{"formula": "Ca₂GeTe₄", "sg": "P2₁/m", "xc": "GGA-PBEsol", "minimum optical phonon frequency ω_min at the Γ point (imaginary modes negative) [cm-1]": -54.78}
{"formula": "NbVB₆", "sg": "Cm", "xc": "GGA-PBEsol", "minimum optical phonon frequency ω_min at the Γ point (imaginary modes negative) [cm-1]": 287.5}